First-principles data

With r²SCAN, we obtain for monoclinic C3 Hf2 Mo2 (#12) a ΔH_f of -0.6 eV/atom.
With rev-vdW-DF2, we obtain for rhombohedral Ca4 S3 (#166) a ΔH_f of -1.9 eV/atom.
Calculations on orthorhombic Ba1 Co1 O5 Sm2 (#44) with HSE06 yield a ΔH_f of -2.9 eV/atom.
With r2SCAN+rVV10, we obtain for monoclinic Al2SnCl8 (tin(II) tetrachloroaluminate) (#15) a ΔH_f of -1.7 eV/atom.
Calculations on cubic As12 O20 Ru1 (#197) with r²SCAN yield a ΔH_f of -1.0 eV/atom.
Calculations on hexagonal B1 Ge3 Nb5 (#193) with r²SCAN yield a ΔH_f of -0.6 eV/atom.
With HSE06, we obtain for orthorhombic As1 In1 Te1 Zn1 (#25) a ΔH_f of -0.4 eV/atom.
With r²SCAN, we obtain for monoclinic Cr2 S4 Tc1 (#12) a ΔH_f of -0.9 eV/atom.
With r²SCAN, we obtain for orthorhombic Ba8 Pt5 (#38) a ΔH_f of -0.7 eV/atom.
With r²SCAN, we obtain for monoclinic Cu2 Hg1 S1 Si1 Te3 (#8) a ΔH_f of -0.2 eV/atom.
With r2SCAN+rVV10, we obtain for orthorhombic Cs2S3 (dicesium trisulfide) (#36) a ΔH_f of -1.0 eV/atom.
With r²SCAN, we obtain for trigonal As2 Mg1 Mn2 (#164) a ΔH_f of -0.6 eV/atom.
Calculations on GaMoO2 (P2/c) with r²SCAN yield a ΔH_f of -1.4 eV/atom.
With r²SCAN, we obtain for tetragonal Cu4 Fe1 Pd15 (#123) a ΔH_f of -0.1 eV/atom.
With r²SCAN, we obtain for Co2AlSi (Fm-3m) a ΔH_f of -0.5 eV/atom.
Calculations on trigonal Bi1 Mg3 Sb1 (#156) with HSE06 yield a ΔH_f of -0.4 eV/atom.
Calculations on rhombohedral As1 S1 Zr2 (#160) with r²SCAN yield a ΔH_f of -1.4 eV/atom.
Calculations on tetragonal Cu1 N3 Pr3 (#123) with r2SCAN+rVV10 yield a ΔH_f of -1.3 eV/atom.
Calculations on tetragonal In1 Sc1 Zr2 (#123) with r²SCAN yield a ΔH_f of -0.3 eV/atom.
With r²SCAN, we obtain for tetragonal Al1 Ge1 Zr4 (#97) a ΔH_f of -0.6 eV/atom.
Calculations on tetragonal Be1 Cu2 Se4 Sn1 (#82) with r2SCAN+rVV10 yield a ΔH_f of -0.5 eV/atom.
With r²SCAN, we obtain for Ca6AuGa (P21/m) a ΔH_f of -0.4 eV/atom.
Calculations on Ca2PdH4 (I4/mmm) with HSEsol yield a ΔH_f of -0.7 eV/atom.
With HSE06, we obtain for cubic O6 Sc3 Y1 (#206) a ΔH_f of -3.7 eV/atom.